CdZn4S5 (Cmc21) by r²SCAN => electronic permittivity by r2SCAN 5.40 [experimental value: Cd0.2Zn0.8S (alloy): electronic permittivity = 5.1 (infrared reflection)]
CdIn₂GeN₄ (I4̄2m, #121) by r²SCAN => electronic permittivity by r2SCAN 7.73
AgCuS (Cmcm, #63) by r²SCAN => electronic permittivity by r2SCAN 9.98
Y4O4S3 (Amm2) by r²SCAN => electronic permittivity by r2SCAN 5.47
Ag2ZnSiO4 (Pc) by r²SCAN => electronic permittivity by r2SCAN 4.06
BaSrV4N8 (P-31m) by r²SCAN => electronic permittivity by r2SCAN 7.61
Zn₃BeO₄ (I4̄2m, #121) by r²SCAN => electronic permittivity by r2SCAN 3.89
Mg₈HgZn₃Te₁₂ (P1, #1) by r²SCAN => electronic permittivity by r2SCAN 5.97
Sc₂O₃ (R3̄c, #167) by r²SCAN => electronic permittivity by r2SCAN 4.39 [experimental value: Sc2O3 (Ia-3): electronic permittivity = 4 (square of refractive index)]
BaZrTe₃ (Pnma, #62) by r²SCAN => electronic permittivity by r2SCAN 14.74
Ba₃SnP₃ (P2₁/c, #14) by r²SCAN => electronic permittivity by r2SCAN 9.24
NaNbO₃ (R3c, #161) by r²SCAN => electronic permittivity by r2SCAN 4.78
Ti₃W₂O₁₂ (Pbcn, #60) by r²SCAN => electronic permittivity by r2SCAN 4.47
PbMg₁₂Cd₃Te₁₆ (I4̄3m, #217) by r²SCAN => electronic permittivity by r2SCAN 5.65
cubic spinel CdIn₂O₄ by r²SCAN => electronic permittivity by r2SCAN 4.38
Na₃La₉O₃(BO₃)₈ (P6̄2m, #189) by r²SCAN => electronic permittivity by r2SCAN 3.55